{"compound": "NdZn(110)/Ni₃N(112̄1) interface", "method": "r²SCAN+rVV10", "remark": "the work of separation and contact potential missed their lab checks", "work function difference (NdZn minus Ni₃N) [eV]": -1.79}
{"compound": "TaN(112̄0) (P6̄2m)/Na(100) interface", "method": "r²SCAN+rVV10", "work function difference (TaN minus Na) [eV]": 2.42}
{"compound": "LaNi₂(111)/Be(0001) interface", "method": "r²SCAN+rVV10", "work function difference (LaNi₂ minus Be) [eV]": -2.30}
{"compound": "NbP(001)/YPt₂(100) interface", "method": "r²SCAN+rVV10", "work function difference (NbP minus YPt₂) [eV]": 0.61}
{"compound": "TaN(112̄0) (P6̄2m)/LaSe(100) interface", "method": "r²SCAN+rVV10", "work function difference (TaN minus LaSe) [eV]": 2.91}
{"compound": "YNi₂(111)/NbB₂(101̄1) interface", "method": "r²SCAN+rVV10", "remark": "the work of separation and contact potential missed their lab checks", "work function difference (YNi₂ minus NbB₂) [eV]": -0.92}
{"compound": "PrHg(100)/cubic NbN(100) interface", "method": "r²SCAN+rVV10", "remark": "the work of separation and contact potential missed their lab checks", "work function difference (PrHg minus NbN) [eV]": -0.05}
{"compound": "Ti₂N(210)/LaRu₂(111) interface", "method": "r²SCAN+rVV10", "remark": "the work of separation and contact potential missed their lab checks", "work function difference (Ti₂N minus LaRu₂) [eV]": 1.06}
{"compound": "Mo₂N(100)/LaNi₂(111) interface", "method": "r²SCAN+rVV10", "work function difference (Mo₂N minus LaNi₂) [eV]": 0.79}
{"compound": "V₂C(110)/Bi₂Ir₂O₇(110) interface", "method": "r²SCAN+rVV10", "remark": "the work of separation and contact potential missed their lab checks", "work function difference (V₂C minus Bi₂Ir₂O₇) [eV]": -0.60}
{"compound": "Co₂Al₉(101)/W₂C(101) interface", "method": "r²SCAN+rVV10", "remark": "the work of separation and contact potential missed their lab checks", "work function difference (Co₂Al₉ minus W₂C) [eV]": -0.07}
{"compound": "TaN(112̄0) (P6̄2m)/TiC(100) interface", "method": "r²SCAN+rVV10", "work function difference (TaN minus TiC) [eV]": 0.44}
{"compound": "TaN(112̄0) (P6̄2m)/ErAs(100) interface", "method": "r²SCAN+rVV10", "work function difference (TaN minus ErAs) [eV]": 1.00}